Calculated properties

We ran ωB97M-V//ωB97X-D3(BJ) (ωB97X-V for some structures) on the gas-phase reaction MoOF4 + B(OH)(OSiH3)2 → Mo(OB(OSiH3)2)(OH)F4 (second reactant: a molecular model of boron's hydroxyl; surface modeled: silica) and found that its Eckart transmission coefficient for the highest-energy transition state at 100 °C is 3.3, its Eckart transmission coefficient for the highest-energy transition state at 200 °C is 2, its Eckart transmission coefficient for the highest-energy transition state at 300 °C is 1.6 and its Eckart transmission coefficient for the highest-energy transition state at 400 °C is 1.4.

We ran ωB97M-V//ωB97X-D3(BJ) on the vapor-phase conversion of RhCl(CO)$_{2}$ to Rh(CH$_{3}$CH(CH$_{3}$)O)(CO)$_{2}$ by protonolysis with CH$_{3}$CH(CH$_{3}$)OH (byproduct HCl) and found that its Eckart transmission coefficient for the highest-energy transition state at 100 °C is 1, its Eckart transmission coefficient for the highest-energy transition state at 200 °C is 1, its Eckart transmission coefficient for the highest-energy transition state at 300 °C is 1 and its Eckart transmission coefficient for the highest-energy transition state at 400 °C is 1.